Simulation summary

compound & symmetry & functional & computed direct band gap [eV] & computed band gap in the presence of spin-orbit coupling [eV] \\
\hline
Na9ScMo6O24 & R-3 & HSE06 & 5.74 & 5.71 \\